Relaxed structures from a DFT study of Ru substituting for Al at the coincidence interface of RuAl(110) with O-terminated α-quartz SiO2(0001)

They can include metastable forms and reference structures, such as a clean host or a free molecule. Learned potentials proposed many of the starting structures, and made any amorphous part.

A slab (Al66O72Ru66Si30, net moment 1.4 μB), relaxed in r2SCAN with the first 38 atoms held:
234
Lattice="0 8.4365 0 -14.9137 0 0 0 0 36.77" pbc="T T F"
Si -7.204 1.386 15.148
Si -12.244 1.448 15.185
Si -4.684 5.603 15.159
Si -9.737 5.685 15.162
Si -14.626 5.866 15.25
Si -2.287 1.564 15.309
O -5.94 1.934 15.997
O -3.353 5.96 16.013
O -13.342 0.714 16.137
O -10.944 1.733 16.104
O -10.786 4.905 16.141
O -5.75 5.009 16.231
O -13.321 6.007 16.181
O -8.534 6.11 16.173
O -8.107 0.61 16.287
O -1.005 1.626 16.315
O -3.445 1.168 16.419
O -0.766 5.387 16.441
Al -2.356 5.418 17.439
Al -5.171 1.172 17.478
Al -14.395 1.254 17.497
Ru -10.044 3.383 17.598
Ru -6.549 3.363 17.613
Al -11.093 0.989 17.743
Al -8.234 5.227 17.739
Al -11.251 5.661 17.727
Ru -9.485 7.542 17.656
Ru -12.856 7.611 17.681
Ru -3.693 7.573 17.708
Al -8.305 1.555 17.815
Ru -0.801 3.388 17.809
Al -14.129 5.356 17.78
Ru -6.838 7.683 17.772
Al -2.236 1.227 17.909
Ru -3.743 3.349 17.896
Al -5.337 5.646 17.859
Ru -0.823 7.485 17.901
Ru -12.723 3.238 17.984
O -13.851 2.838 6.516
O -3.94 2.79 6.52
O -1.363 6.99 6.505
O -8.907 2.719 6.586
O -11.408 6.955 6.597
O -6.419 6.984 6.591
O -14.807 1.982 7.496
O -4.861 2.014 7.595
O -12.311 6.101 7.624
O -2.32 6.217 7.551
O -9.785 1.904 7.669
O -7.321 6.194 7.672
Si -13.894 3.189 8.094
Si -8.885 3.176 8.137
Si -3.903 3.239 8.072
Si -6.386 7.44 8.142
Si -1.37 7.437 8.057
Si -11.425 7.353 8.165
O -2.024 0.365 8.55
O -9.602 4.503 8.648
O -4.529 4.609 8.582
O -12.163 0.228 8.694
O -7.047 0.356 8.652
O -14.597 4.504 8.656
O -2.671 2.876 9.045
O -12.681 2.799 9.082
O -7.62 2.885 9.1
O -10.18 7.027 9.141
O -5.139 7.108 9.112
O -0.157 7.074 9.057
Si -2.125 1.498 9.686
Si -14.579 5.692 9.74
Si -4.608 5.717 9.746
Si -12.166 1.428 9.769
Si -7.102 1.506 9.776
Si -9.632 5.644 9.783
O -10.678 1.658 10.345
O -13.098 5.896 10.348
O -5.651 1.749 10.45
O -0.685 1.807 10.356
O -8.163 5.87 10.413
O -3.164 5.988 10.425
O -3.145 0.978 10.832
O -8.156 1.052 10.917
O -5.643 5.191 10.874
O -13.168 1.053 10.992
O -10.643 5.182 10.966
O -0.664 5.327 10.961
Si -4.581 1.188 11.531
Si -9.639 1.252 11.516
Si -7.1 5.387 11.538
Si -14.644 1.339 11.579
Si -12.115 5.461 11.561
Si -2.138 5.508 11.582
O -5.074 8.215 12.142
O -0.335 0.001 12.244
O -7.546 3.987 12.211
O -2.606 4.08 12.176
O -10.071 8.3 12.214
O -12.646 4.135 12.306
O -9.653 2.458 12.59
O -12.093 6.668 12.631
O -4.42 2.253 12.74
O -14.619 2.487 12.719
O -7.029 6.534 12.672
O -2.111 6.602 12.782
Si -8.616 3.459 13.311
Si -3.534 3.455 13.337
Si -6.039 7.633 13.307
Si -11.106 7.739 13.321
Si -13.642 3.555 13.438
Si -1.216 7.783 13.425
O -6.902 0.408 13.913
O -11.974 0.524 13.894
O -4.505 4.581 13.928
O -9.375 4.741 13.912
O -14.522 4.74 14.098
O -2.161 0.431 14.164
O -7.92 2.687 14.528
O -5.181 6.995 14.502
O -10.321 7.053 14.541
O -12.827 2.853 14.634
O -2.597 2.951 14.567
O -0.221 7.22 14.565
Ru -12.733 1.352 19.649
Ru -6.72 1.248 19.7
Ru -3.725 5.444 19.715
Ru -9.725 5.491 19.736
Ru -0.831 5.543 19.743
Ru -0.732 1.232 19.795
Ru -9.741 1.26 19.775
Ru -3.822 1.292 19.784
Al -8.245 3.376 19.759
Al -5.324 3.401 19.847
Ru -12.7 5.443 19.761
Ru -6.782 5.499 19.776
Al -11.22 7.583 19.754
Al -5.238 7.585 19.802
Al -14.317 3.423 19.929
Al -11.109 3.402 19.911
Al -2.229 3.352 19.896
Al -14.138 7.593 19.858
Al -8.262 7.599 19.857
Al -2.346 7.638 19.883
Al -14.187 1.265 21.918
Al -11.237 1.278 21.89
Al -8.216 1.25 21.87
Al -5.289 1.275 21.911
Al -2.281 1.258 21.897
Ru -12.716 3.381 21.931
Ru -9.7 3.366 21.933
Ru -6.774 3.383 21.893
Ru -3.777 3.369 21.921
Al -14.22 5.491 21.896
Al -11.202 5.478 21.898
Al -8.261 5.502 21.898
Al -5.245 5.476 21.875
Al -2.289 5.491 21.916
Ru -12.692 7.592 21.898
Ru -9.746 7.602 21.91
Ru -6.74 7.588 21.92
Ru -3.792 7.596 21.926
Ru -0.781 7.593 21.917
Ru -0.793 3.374 21.973
Ru -12.715 1.245 24.024
Ru -9.721 1.275 24.015
Ru -6.762 1.265 24.017
Ru -3.769 1.265 24.013
Ru -0.791 1.261 24.02
Al -11.235 3.374 24.019
Al -8.228 3.377 24.018
Al -5.282 3.372 24.012
Al -2.282 3.375 24.032
Ru -12.72 5.502 24.016
Ru -9.724 5.472 24.03
Ru -6.749 5.485 24.004
Ru -3.779 5.487 24.017
Ru -0.788 5.488 24.021
Al -14.22 7.593 24.021
Al -11.208 7.592 24.026
Al -8.257 7.59 24.038
Al -5.263 7.596 24.041
Al -2.272 7.591 24.036
Al -14.179 3.373 24.058
Al -11.217 1.265 26.038
Al -11.228 5.484 26.038
Al -8.222 1.228 26.105
Al -14.223 1.297 26.088
Al -5.266 1.264 26.111
Al -2.283 1.251 26.127
Ru -3.768 3.376 26.091
Ru -0.785 3.375 26.149
Al -14.219 5.45 26.089
Al -8.212 5.522 26.102
Al -5.271 5.486 26.114
Al -2.283 5.498 26.128
Ru -3.758 7.593 26.14
Ru -12.623 3.372 26.245
Ru -9.685 3.376 26.227
Ru -6.835 3.374 26.15
Ru -12.769 7.593 26.242
Ru -9.821 7.591 26.246
Ru -6.739 7.595 26.155
Ru -0.721 7.592 26.206
Al -5.274 3.374 28.01
Ru -9.772 1.191 28.141
Ru -12.671 1.336 28.14
Al -2.32 3.373 28.134
Ru -12.672 5.412 28.142
Ru -9.772 5.557 28.136
Al -14.301 3.374 28.236
Al -8.128 7.592 28.233
Al -5.243 7.593 28.233
Al -2.283 7.591 28.198
Ru -0.781 1.246 28.26
Ru -6.738 1.295 28.297
Ru -3.806 1.27 28.326
Ru -6.737 5.454 28.3
Ru -3.807 5.478 28.325
Ru -0.781 5.501 28.261
Ru -8.397 3.373 28.417
Ru -14.059 7.593 28.449
Ru -10.958 3.376 28.476
Ru -11.48 7.591 28.476
Al -2.273 1.353 30.132
Al -2.273 5.381 30.131
Al -14.112 1.184 30.162
Al -8.335 1.396 30.168
Ru -12.746 3.372 30.215
Al -8.339 5.348 30.165
Al -14.112 5.559 30.162
Ru -9.664 7.591 30.206
Al -11.22 1.251 30.266
Al -5.3 1.974 30.254
Al -5.297 4.771 30.254
Al -11.221 5.495 30.266

A slab (Al65O72Ru67Si30, net moment 1.2 μB), relaxed in r2SCAN with the first 38 atoms held:
234
Lattice="0 8.4365 0 -14.9137 0 0 0 0 36.77" pbc="T T F"
Si -7.204 1.386 15.148
Si -12.244 1.448 15.185
Si -4.684 5.603 15.159
Si -9.737 5.685 15.162
Si -14.626 5.866 15.25
Si -2.287 1.564 15.309
O -5.94 1.934 15.997
O -3.353 5.96 16.013
O -13.342 0.714 16.137
O -10.944 1.733 16.104
O -10.786 4.905 16.141
O -5.75 5.009 16.231
O -13.321 6.007 16.181
O -8.534 6.11 16.173
O -8.107 0.61 16.287
O -1.005 1.626 16.315
O -3.445 1.168 16.419
O -0.766 5.387 16.441
Al -2.356 5.418 17.439
Al -5.171 1.172 17.478
Al -14.395 1.254 17.497
Ru -10.044 3.383 17.598
Ru -6.549 3.363 17.613
Al -11.093 0.989 17.743
Al -8.234 5.227 17.739
Al -11.251 5.661 17.727
Ru -9.485 7.542 17.656
Ru -12.856 7.611 17.681
Ru -3.693 7.573 17.708
Al -8.305 1.555 17.815
Ru -0.801 3.388 17.809
Al -14.129 5.356 17.78
Ru -6.838 7.683 17.772
Al -2.236 1.227 17.909
Ru -3.743 3.349 17.896
Al -5.337 5.646 17.859
Ru -0.823 7.485 17.901
Ru -12.723 3.238 17.984
O -13.85 2.839 6.516
O -3.94 2.79 6.52
O -1.364 6.989 6.505
O -8.907 2.719 6.586
O -11.407 6.955 6.597
O -6.419 6.984 6.592
O -14.807 1.984 7.495
O -4.86 2.014 7.595
O -12.311 6.102 7.625
O -2.321 6.218 7.552
O -9.784 1.904 7.669
O -7.321 6.194 7.673
Si -13.894 3.189 8.093
Si -8.885 3.176 8.137
Si -3.903 3.24 8.072
Si -6.386 7.44 8.142
Si -1.37 7.437 8.057
Si -11.424 7.354 8.165
O -2.023 0.367 8.548
O -9.603 4.503 8.648
O -4.53 4.609 8.582
O -12.161 0.229 8.693
O -7.046 0.357 8.65
O -14.597 4.505 8.655
O -2.67 2.877 9.045
O -12.681 2.799 9.082
O -7.62 2.885 9.1
O -10.179 7.028 9.141
O -5.139 7.108 9.113
O -0.158 7.074 9.058
Si -2.125 1.498 9.686
Si -14.579 5.692 9.74
Si -4.608 5.717 9.746
Si -12.166 1.428 9.768
Si -7.102 1.506 9.776
Si -9.632 5.644 9.783
O -10.678 1.659 10.346
O -13.098 5.896 10.348
O -0.685 1.807 10.356
O -8.163 5.869 10.413
O -3.164 5.987 10.425
O -5.651 1.75 10.45
O -3.145 0.978 10.83
O -8.156 1.051 10.915
O -5.642 5.191 10.875
O -13.168 1.052 10.991
O -10.643 5.183 10.965
O -0.664 5.325 10.961
Si -4.581 1.187 11.531
Si -9.639 1.252 11.515
Si -7.1 5.387 11.538
Si -14.644 1.339 11.578
Si -12.115 5.462 11.56
Si -2.138 5.508 11.582
O -5.073 8.215 12.143
O -0.335 0.001 12.245
O -7.545 3.987 12.213
O -2.606 4.081 12.176
O -10.071 8.3 12.214
O -12.645 4.136 12.307
O -9.652 2.458 12.59
O -12.093 6.668 12.631
O -4.419 2.253 12.74
O -14.618 2.487 12.718
O -7.029 6.535 12.671
O -2.111 6.603 12.781
Si -8.616 3.459 13.312
Si -3.534 3.455 13.337
Si -6.039 7.633 13.307
Si -11.106 7.739 13.321
Si -13.642 3.555 13.438
Si -1.216 7.783 13.425
O -6.902 0.408 13.913
O -11.974 0.524 13.894
O -4.506 4.581 13.928
O -9.375 4.741 13.912
O -14.522 4.74 14.098
O -2.161 0.431 14.164
O -7.921 2.687 14.529
O -5.181 6.995 14.503
O -10.321 7.053 14.542
O -12.827 2.853 14.633
O -2.596 2.951 14.567
O -0.221 7.22 14.565
Ru -12.732 1.354 19.648
Ru -6.72 1.247 19.7
Ru -3.726 5.441 19.714
Ru -9.725 5.492 19.737
Ru -0.83 5.541 19.742
Ru -0.734 1.234 19.795
Ru -9.741 1.259 19.776
Ru -3.822 1.292 19.783
Al -8.246 3.376 19.758
Al -5.327 3.401 19.849
Ru -12.698 5.44 19.759
Ru -6.783 5.498 19.776
Al -11.222 7.583 19.752
Al -5.238 7.584 19.804
Al -14.319 3.422 19.931
Al -11.103 3.402 19.913
Al -2.229 3.352 19.895
Al -14.137 7.593 19.857
Al -8.26 7.598 19.858
Al -2.346 7.636 19.882
Al -8.217 1.247 21.872
Al -14.18 1.266 21.911
Al -11.237 1.277 21.891
Al -5.292 1.276 21.91
Al -2.284 1.255 21.897
Ru -12.709 3.38 21.927
Ru -9.695 3.365 21.942
Ru -6.783 3.382 21.895
Ru -3.777 3.368 21.917
Al -14.214 5.49 21.891
Al -11.203 5.477 21.9
Al -8.26 5.504 21.9
Al -5.249 5.474 21.874
Al -2.291 5.492 21.916
Ru -12.691 7.591 21.897
Ru -9.749 7.601 21.907
Ru -6.741 7.587 21.923
Ru -3.792 7.594 21.927
Ru -0.779 7.593 21.916
Ru -0.797 3.373 21.973
Ru -12.714 1.243 24.026
Ru -9.724 1.28 24.019
Ru -6.765 1.262 24.02
Ru -3.776 1.278 24.016
Ru -0.782 1.278 24.015
Al -14.155 3.374 24.041
Al -11.239 3.374 24.031
Al -8.216 3.377 24.048
Al -5.302 3.372 23.998
Al -2.296 3.375 24.041
Ru -12.719 5.503 24.02
Ru -9.727 5.468 24.033
Ru -6.752 5.488 24.008
Ru -3.783 5.473 24.019
Ru -0.779 5.471 24.017
Al -14.219 7.592 24.018
Al -11.208 7.592 24.024
Al -8.269 7.591 24.029
Al -5.26 7.596 24.045
Al -2.269 7.591 24.018
Al -11.223 1.27 26.048
Al -11.234 5.479 26.049
Al -8.231 1.239 26.103
Al -2.266 1.246 26.088
Al -14.22 1.295 26.086
Al -5.276 1.265 26.102
Ru -3.778 3.375 26.134
Al -14.216 5.454 26.087
Al -8.22 5.51 26.1
Al -5.28 5.484 26.104
Al -2.266 5.503 26.088
Ru -6.766 7.594 26.144
Ru -3.746 7.592 26.131
Ru -9.683 3.377 26.238
Ru -6.806 3.374 26.203
Ru -0.801 3.375 26.157
Ru -12.765 7.594 26.238
Ru -9.827 7.59 26.248
Ru -0.719 7.592 26.193
Ru -12.64 3.373 26.264
Ru -9.78 1.193 28.148
Ru -9.779 5.556 28.144
Ru -3.759 1.241 28.221
Ru -0.786 1.217 28.232
Ru -12.69 1.342 28.156
Al -5.243 3.375 28.186
Ru -2.312 3.376 28.237
Ru -12.691 5.407 28.158
Ru -3.758 5.508 28.218
Ru -0.786 5.532 28.232
Al -8.14 7.593 28.239
Al -5.258 7.594 28.151
Al -2.255 7.593 28.235
Ru -6.738 1.29 28.284
Al -14.365 3.374 28.279
Ru -6.736 5.461 28.286
Ru -8.382 3.375 28.447
Ru -14.075 7.593 28.434
Ru -10.958 3.376 28.489
Ru -11.493 7.592 28.472
Al -5.18 1.198 30.144
Al -5.176 5.548 30.144
Al -14.175 1.25 30.169
Al -8.339 1.362 30.165
Al -2.261 1.845 30.161
Ru -12.731 3.374 30.22
Al -2.263 4.905 30.162
Al -8.341 5.387 30.164
Al -14.176 5.497 30.171
Ru -9.687 7.592 30.215
Al -11.237 1.239 30.276
Al -11.236 5.509 30.276
